1. Co5Pd2 in C2/m: PBEsol+SOC density of states N(E) averaged over approximately EF ± 0.2 eV 1.081 states/eV per atom, largest atomic spin magnetic moment 1.810 Bohr magnetons, magnitude of the largest atomic orbital magnetic moment 0.088 Bohr magnetons
2. Ta4PtNi, (101) film, about 8 Å thick, with Pd for the outermost Ni: HSE density of states N(E) averaged over approximately EF ± 0.2 eV 0.635 states/eV per atom
3. NTiZr in C2/m, (010) facet, 7.9 Å film: r²SCAN+rVV10 density of states N(E) averaged over approximately EF ± 0.2 eV 0.748 states/eV per atom
4. CaLaPdAu, (110) film, about 10 Å thick: HSE density of states N(E) averaged over approximately EF ± 0.2 eV 0.650 states/eV per atom
5. C54 Ge2Ti in Fddd, (110) facet, 8.6 Å film: GGA-PBEsol density of states N(E) averaged over approximately EF ± 0.2 eV 0.584 states/eV per atom
6. CoRu2 in P-6m2, (11-20) facet, 7.9 Å film: r²SCAN density of states N(E) averaged over approximately EF ± 0.2 eV 1.046 states/eV per atom, spin polarisation near the Fermi level -3.86 %, largest atomic spin magnetic moment 2.110 Bohr magnetons
7. NiRuW2 in I4/mmm: HSE density of states N(E) averaged over approximately EF ± 0.2 eV 0.343 states/eV per atom, average Fermi velocity 8.452 10⁵ m/s
8. FeTaTe3 in P2_1/m: HSE06+D3(BJ) density of states N(E) averaged over approximately EF ± 0.2 eV 0.301 states/eV per atom, spin polarisation near the Fermi level -36.15 %, largest atomic spin magnetic moment 2.925 Bohr magnetons